DFT results

surface-bound CH3N(CH3)CH2C(CH3)O on aluminum-terminated NiAl(100)
functional: rev-vdW-DF2
remark: this method missed its lab check
adsorption energy E_ads (negative = bound): -3.38 eV
formation energy referenced to gas-phase CH4, H2O, NH3 and H2: 2.05 eV

amorphous In-Zn-O with In:Zn = 1:2, Zn atom (bonded to 3 O; to 4 O without the defect; 1.63 Å from the defect) at an O vacancy with one H 2.9 Å away (charge -1; as H on metal; the missing O was bonded to 1 In and 3 Zn; the metals nearest to the vacant site are Zn at 1.5 Å, Zn at 1.6 Å, Zn at 1.9 Å, In at 2.7 Å and In at 2.9 Å)
functional: HSE06 on r2SCAN geometries
remark: such values missed their lab check; a learned potential made the glass; metals trap two of the electrons, and in HSE06 such forms are almost never as stable as charge +1
zinc-67 quadrupolar coupling C_Q: 10.3 MHz